First-principles data

RPA+ on HSE06's orbitals predicts that interstitial antimony diffusion in CdTe (cadmium(II) telluride) (zinc-blende, charge state +1) (remark: The search reached its limit of time before it had tried every likely hop, so a lower path is likelier than usual; this method missed its lab check) has a 3D migration barrier of 0.59 eV.